DFT-r2SCAN predicts that FeNi2Rh3 (space group Cmmm, no. 65) has a volume per atom of 12.7 Å³ per atom.
DFT-r2SCAN gives AgAu3Zn5 (space group P6_3/mcm, no. 193) an optical reflectivity R at 450 nm of 75 %, an optical reflectivity R at 550 nm of 78 %, an optical reflectivity R at 633 nm of 80 % and an optical reflectivity R at 650 nm of 80 %.
r²SCAN+rVV10 shifted to the HSE06 gap predicts that Cs2P3 (space group Fddd, no. 70) has a theoretical blueshift of the absorption onset from the bandgap of 0.20 eV, a direct absorption onset at α = 10 μm⁻¹ of 1.95 eV, a direct absorption coefficient at 589 nm of 23 per μm and a η_max of an ideal 0.5 μm thick solar cell (direct transitions only) of 22.1 %.
DFT-r2SCAN gives Rh2SrYZn (space group Imm2, no. 44) (remark: metallic, and in good metals electrons carry most of the heat) a B/G of 2.86, a longitudinal sound velocity of 4.25 km s⁻¹, a shear sound velocity of 2.08 km s⁻¹, a mean sound speed of 2.33 km s⁻¹, a Θ_D of 252 K and a κ_min of 0.62 W/mK.
DFT-r2SCAN predicts that AsCs2CuO4 (space group P2_1/m, no. 11) has a conduction-band effective mass of 0.64 m_e.
r²SCAN+rVV10 gives As4Ba3Pt (space group Immm, no. 71) a shortest Pt–As distance of 2.49 Å and a shortest Ba–As distance of 3.27 Å.
r²SCAN+U predicts that Cl6KNpV (space group P-31c, no. 163) has a theoretical E_g of 2.70 eV.
r²SCAN + SOC predicts that Ca2O5S (space group C2/m, no. 12) has a spin-splitting energy ΔE (VB) of 0.00 meV, a linear-in-k valence-band spin-splitting parameter of 0.00 eV Å, a conduction band spin-splitting energy of 0.00 meV and a coefficient α of the linear-in-k spin splitting in the conduction band of 0.00 eV Å.
DFT-r2SCAN predicts that HfAuGa2 (space group P4/mmm) has a theoretical E_g of 0.00 eV.
DFT-r2SCAN predicts that La3Cu2Au (space group P-3m1) has an interband imaginary permittivity ε″ at 0.5 eV of 42, an interband imaginary permittivity ε″ at 0.75 eV of 29, an interband imaginary permittivity ε″ at 1 eV of 22, an interband imaginary permittivity ε″ at 1.25 eV of 18, an interband imaginary permittivity ε″ at 1.5 eV of 13 and an interband imaginary permittivity ε″ at 2 eV of 15.
r²SCAN+rVV10 predicts that C9H16O4 (space group C2/c, no. 15) has an energy offset between the first and second valence bands of 0.00 eV.
r²SCAN+rVV10 predicts that Ni(ClO4)2 (nickel perchlorate) (space group R-3, no. 148) has a conduction-band effective mass of 30.00 m_e.
r²SCAN+rVV10 gives Cs5OSb (space group Immm, no. 71) an effective hole mass parallel to b of 0.35 m_e, an effective hole mass parallel to a of 3.5 m_e and a hole effective mass along the c axis of 12 m_e.
r²SCAN + SOC predicts that Ac3O7Ta (space group Cmcm, no. 63) has a spin-splitting energy ΔE (VB) of 0.00 meV, a linear-in-k valence-band spin-splitting parameter of 0.00 eV Å, a conduction band spin-splitting energy of 0.00 meV and a coefficient α of the linear-in-k spin splitting in the conduction band of 0.00 eV Å.
r²SCAN+rVV10 gives Cl6Cs2K3Tl (space group C2/m, no. 12) an occupation n_6p per Tl atom of 0.7, an occupation n_3p per Cl atom of 5.7 and a band center ε_3p − E_VBM of occupied Cl states of -1.08 eV.
r²SCAN+rVV10 predicts that Fr2Pa2S5 (space group Cmce, no. 64) has an EFG tensor eigenvalue V_zz for Fr of -25.0 ×10²¹ V/m² and a η_Q(Fr) of 0.38.
r²SCAN+rVV10 predicts that HfSnS3 (space group Pnma) has a shear modulus of elasticity of 21.3 GPa, a modulus of elasticity in tension of 52.6 GPa, a Poisson's ratio of 0.23, a mass per unit volume of 5.52 g/cm³, a B of 30.1 GPa and a universal anisotropy index (5G_V/G_R + K_V/K_R − 6) of 1.5. In the lab, it shows a density of 5.578 g/cm³ (orthorhombic, calculated from X-ray cell).
DFT-HSE06 gives Se4Ta2Te2W (space group P3m1, no. 156) a max. abs. magnetic moment per Ta atom (within atomic spheres) of 0.47 Bohr magnetons.
DFT-r2SCAN predicts that BaSn4 (space group Cmcm) has a partial DOS of Ba 5d states at E_F per eV and Ba atom of 0.37, a partial DOS of Sn 5s states at E_F per eV and Sn atom of 0.068 and a partial DOS of Sn 5p states at E_F per eV and Sn atom of 0.43.
DFT-r2SCAN predicts that HfTaFe2 (space group P4/mmm) has an average Bader volume of Hf of 13.3 Å³, an average Bader volume of Ta of 15.6 Å³ and an average Bader volume of Fe of 15.3 Å³.
DFT-r2SCAN gives Ag4Ga2Zn5 (space group P2/m, no. 10) an occupation n_4d per Ag atom of 9.8, a mean energy of the filled silver 4d states measured from the Fermi level of -5.47 eV, an occupation n_3d per Zn atom of 10, a mean energy of the filled zinc 3d states measured from the Fermi level of -7.97 eV, an occupation n_4s per Ga atom of 1.3 and a mean energy of the filled gallium 4s states measured from the Fermi level of -6.78 eV.
DFT-r2SCAN gives CoHf2Zr (space group Pnma, no. 62) a formation energy from the elements of -0.14 eV atom⁻¹.
r²SCAN+rVV10 predicts that BaCrKS4 (space group P2_1/m, no. 11) has an occupation n_3p per S atom of 4.8 and a mean energy of the filled sulfur 3p states measured from the Fermi level of -2.65 eV.
DFT-HSE06 predicts that C3HfZr2 (space group C2/m, no. 12) has a theoretical E_g of 0.00 eV.